Compound & Case & Functional & Remark & Result \\
\hline
(101) face of α-cristobalite (SiO$_{2}$) bearing 4.9 single silanols (≡Si–OH) per square nanometre & reaction O-SiH2(NEt2)* + H2O2 → O-SiH2(OOH)* + HNEt2 (co-reactant's ligand exchange; following O-H* + SiH2(NEt2)2 → O-SiH2(NEt2)* + HNEt2; the grafted Si is bonded to one O of the surface), 1.63 nm² supercell & r²SCAN+rVV10 & other bonds change too & highest occupied level of the slab relative to the vacuum level after the reaction and removal of any gaseous product -7.50 eV; post-reaction slab LUMO (vs. vacuum, any volatile product removed) -1.83 eV; net change over the step in the simulation cell's out-of-plane dipole (positive outwards, initial surface to final surface, any gas-phase product removed) -0.51 e Å \\
a-Si$_{3}$N$_{4}$ (NH$_{2}$ areal density = 4.3 nm⁻², NH areal density = 4.3 nm⁻²) & etch step (*N)Si(OH)3 + H2O(g) → *NH + Si(OH)4(g) (H2O breaking the last Si-N back bond; once the site has reacted with 2 H2O), scission of the 1.71 Å bond at the Si with starting bonds Si-O 1.63, 1.64, 1.64 Å and Si-N 1.71 Å, in-plane cell area 1.16 nm² & r²SCAN+rVV10 & one patch of a glass that a learned potential made; one site of one small amorphous model; the surface is metastable, as it has a lower form & highest occupied level of the slab relative to the vacuum level before reaction -5.04 eV; lowest unoccupied orbital energy of the initial slab on the absolute vacuum scale -1.06 eV \\
(100) silicon with a 2×1 dimer reconstruction and every dimer atom singly H-terminated & etch step (*Si)SiBr3 + Br2(g) → *SiBr + SiBr4(g) (Br2 breaking the last Si-Si back bond; once the site has reacted with 2 HBr), 1.18 nm² surface cell & r²SCAN+rVV10 & its k-points omit Γ, so the gap may be too wide; may include the relief of strain in an etched pit & highest occupied energy level of the slab relative to vacuum after the reaction step and removal of any gaseous product -5.41 eV; E$_{LUMO}$ of the reacted slab (E$_{vac}$ = 0, any gas product removed) -3.56 eV \\
H-terminated Ge(111) (one H per surface Ge atom) & etch step (*Ge)3GeCl + Cl2(g) → (*Ge)2GeCl2 + *GeCl (Cl2 breaking the Ge-Ge back bond), 1.25 nm² surface cell & r²SCAN+rVV10 & its k-points omit Γ, so the gap may be too wide & highest occupied level of the slab relative to the vacuum level before reaction -4.99 eV; lowest unoccupied orbital energy of the initial slab on the absolute vacuum scale -3.50 eV \\
otherwise clean Si(001)-2×1 & reaction CH3* + H* → CH4(g) (recombinative desorption) at facing atoms of two dimer rows (Si-CH3 and Ge-H), 2.36 nm² cell & r²SCAN+rVV10 & a bare dimer is flat rather than buckled in some state; its k-points omit Γ, so the gap may be too wide & highest occupied level of the slab relative to the vacuum level before the reaction -5.10 eV; position of the initial slab's lowest empty electronic state relative to E$_{vac}$ -4.50 eV; highest occupied level of the slab relative to the vacuum level after the reaction and removal of any gaseous product -5.34 eV \\